phonons alone in r2SCAN, at 300 K run on SmZnGe (space group No. 194) finished: electron mean free path λ at 300 K (r2SCAN) = 9.6 nm
phonons alone in r2SCAN, at 300 K run on Zr2BS (space group No. 194) finished: electron mean free path λ at 300 K (r2SCAN) = 5.9 nm
phonons alone in r2SCAN, at 300 K run on Ti2VC3 (space group No. 71) finished: electron mean free path λ at 300 K (r2SCAN) = 4.6 nm
phonons alone in r2SCAN, at 300 K run on In3GeO6 (space group Cmc21) finished: electron mean free path λ at 300 K (r2SCAN) = 12.1 nm
phonons alone in r2SCAN, at 300 K run on YRh3C (space group No. 221) finished: electron mean free path λ at 300 K (r2SCAN) = 46.6 nm
phonons alone in r2SCAN, at 300 K run on ScPtSi (space group Pnma) finished: electron mean free path λ at 300 K (r2SCAN) = 6.9 nm
phonons alone in r2SCAN, at 300 K run on YIrSi (space group No. 62) finished: electron mean free path λ at 300 K (r2SCAN) = 6.1 nm
phonons alone in r2SCAN, at 300 K run on ScNiGa2 (space group No. 63) finished: electron mean free path λ at 300 K (r2SCAN) = 8.5 nm
phonons alone in r2SCAN, at 300 K run on Nd3ZnO (space group No. 63) finished: electron mean free path λ at 300 K (r2SCAN) = 2.6 nm
phonons alone in r2SCAN, at 300 K run on MgNi2Sb (space group Fm-3m) finished: electron mean free path λ at 300 K (r2SCAN) = 7.3 nm
phonons alone in r2SCAN, at 300 K run on Ta4CoAs (space group No. 124) finished: electron mean free path λ at 300 K (r2SCAN) = 4.4 nm
phonons alone in r2SCAN, at 300 K run on Ni3Sn7 (space group No. 229) finished: electron mean free path λ at 300 K (r2SCAN) = 2.7 nm
phonons alone in r2SCAN, at 300 K run on Cu2Ge (space group No. 62) finished: electron mean free path λ at 300 K (r2SCAN) = 7.3 nm
phonons alone in r2SCAN, at 300 K run on Ti4NbC4 (space group I4/m) finished: electron mean free path λ at 300 K (r2SCAN) = 5.0 nm
phonons alone in r2SCAN, at 300 K run on Ho2Pt8B (space group No. 38) finished: electron mean free path λ at 300 K (r2SCAN) = 5.4 nm
phonons alone in r2SCAN, at 300 K run on Zr8O3N4 (space group R-3m) finished: electron mean free path λ at 300 K (r2SCAN) = 2.4 nm
phonons alone in r2SCAN, at 300 K run on La3SiTe2 (space group No. 70) finished: electron mean free path λ at 300 K (r2SCAN) = 9.2 nm
phonons alone in r2SCAN, at 300 K run on Heusler YAu2In (space group No. 225) finished: electron mean free path λ at 300 K (r2SCAN) = 5.9 nm
phonons alone in r2SCAN, at 300 K run on Hf3Al4C6 (space group No. 166) finished: electron mean free path λ at 300 K (r2SCAN) = 12.0 nm
phonons alone in r2SCAN, at 300 K run on Ni3PtGa4 (space group No. 146) finished: electron mean free path λ at 300 K (r2SCAN) = 10.2 nm
phonons alone in r2SCAN, at 300 K run on Th3SnC (space group No. 63) finished: electron mean free path λ at 300 K (r2SCAN) = 3.3 nm
phonons alone in r2SCAN, at 300 K run on Na2ZrN2 (space group P-3m1) finished: electron mean free path λ at 300 K (r2SCAN) = 17.7 nm
phonons alone in r2SCAN, at 300 K run on La2PdAl4Ge2 (space group I4/mmm) finished: electron mean free path λ at 300 K (r2SCAN) = 4.4 nm
phonons alone in r2SCAN, at 300 K run on ThZrSb (space group No. 139) finished: electron mean free path λ at 300 K (r2SCAN) = 5.6 nm
phonons alone in r2SCAN, at 300 K run on Sc5HfN4 (space group No. 12) finished: electron mean free path λ at 300 K (r2SCAN) = 6.0 nm
phonons alone in r2SCAN, at 300 K run on LaIr2As2 (space group No. 129) finished: electron mean free path λ at 300 K (r2SCAN) = 4.8 nm
phonons alone in r2SCAN, at 300 K run on Y2Rh3In5 (space group No. 36) finished: electron mean free path λ at 300 K (r2SCAN) = 3.5 nm
phonons alone in r2SCAN, at 300 K run on HfZrN2 (space group No. 123) finished: electron mean free path λ at 300 K (r2SCAN) = 4.6 nm
phonons alone in r2SCAN, at 300 K run on LaSnO (space group No. 129) finished: electron mean free path λ at 300 K (r2SCAN) = 5.8 nm
phonons alone in r2SCAN, at 300 K run on SrAg2Si2 (space group No. 139) finished: electron mean free path λ at 300 K (r2SCAN) = 15.4 nm
phonons alone in r2SCAN, at 300 K run on Ti8C5 (space group No. 166) finished: electron mean free path λ at 300 K (r2SCAN) = 9.5 nm
phonons alone in r2SCAN, at 300 K run on Th2Cu7Ga3 (space group P2/m) finished: electron mean free path λ at 300 K (r2SCAN) = 6.4 nm